Simulation summary

Compound; Symmetry; System; Method; Remark; Result
La2AgSBr5; Cm; -; DD-r2SCANH with spin-orbit coupling; -; DD-r2SCANH minimum direct gap minus fundamental gap 0.17 eV
RbAg(IO3)4; P1; -; r²SCAN; -; V/N 17.1 Å3/atom
Na2Pb2O3; I213; -; r²SCAN; -; "density ρ 6.97 g/cm³; energy relative to competing phases 32 meV/atom; crystal binding energy relative to isolated atoms 3.69 eV/atom"
K2HgO2; I4/mmm; -; HSE; without LO-TO splitting; top zone-centre optical mode 633 cm^-1
Li3BN2; C2/m; -; r2SCAN+rVV10; -; total (electronic + ionic) dielectric constant 26.4
LaIBr2; P21/m; -; DD-RSH-CAM with spin-orbit coupling; -; theoretical bandgap difference (lowest direct − fundamental, DD-RSH-CAM) 0.00 eV
HfCuSiP; P4/nmm; wavelength: 633, thickness: 10; r2SCAN, from the optical spectrum; -; intraband plasma energy ħω_p 3.48 eV
LiYPd2As2; P-3m1; -; r²SCAN; -; "density ρ 7.31 g/cm³; D(E_F) 0.40 per eV per atom"
K8(BO3)2(O2); C2/m; -; r2SCAN+rVV10; -; E_form -1.89 eV/atom
Heusler ScCu2In; -; -; linear response in PBEsol; -; EPC constant λ 0.28
C40 TaSi2; P6222; -; r2SCAN+rVV10; -; "flat-surface solar absorptance 50 %; localised surface plasmon Q factor (−ε_1/ε_2) for 633 nm light 0.00; R at 633 nm 46 %; visible light transmission (VLT) at 10 nm film thickness 19 %; ΔR between polarizations at 633 nm 3 points; principal plasma energy ratio ħω_p,mid/ħω_p,max 0.79"
Li2AuP; Cmcm; -; HSE; -; theoretical band gap E_g 0.00 eV
LaIrSi; I41md; -; r²SCAN; -; net magnetization 0.00 μB per atom
Tl2HgS2; P21/c; -; r²SCAN; -; V/N 29.8 Å3/atom
LaIrC; P213; -; r²SCAN; -; E_form -0.32 eV/atom
CsInO2; Pna21; -; r²SCAN; -; "density ρ 5.42 g/cm³; energy relative to competing phases 9 meV/atom; crystal binding energy relative to isolated atoms 3.86 eV/atom"
RbCaAg2Te4; I4mm; -; linear response in PBEsol; -; EPC constant λ 0.32
ScPd5Be2; I4/mmm; -; GGA-PBEsol; -; theoretical band gap E_g 0.00 eV
CsAcO2; R3m; -; GGA-PBEsol; -; E_form -2.53 eV/atom
Ca3Al2As4; Pnnm; -; r2SCAN+rVV10; -; net magnetization 0.00 μB per atom
SrB2H6; R-3; -; r²SCAN; -; "density ρ 2.31 g/cm³; energy relative to competing phases 40 meV/atom; crystal binding energy relative to isolated atoms 3.54 eV/atom"
BaMgF4; Cmc21; -; r²SCAN; -; net magnetization 0.00 μB per atom
SrYbIn4; P-6m2; -; r²SCAN; -; "density ρ 7.11 g/cm³; energy relative to competing phases 10 meV/atom; crystal binding energy relative to isolated atoms 2.83 eV/atom; D(E_F) 0.22 per eV per atom"
Al2UO6; P42/mnm; -; r²SCAN; -; "density ρ 6.71 g/cm³; energy relative to competing phases 55 meV/atom; crystal binding energy relative to isolated atoms 6.52 eV/atom"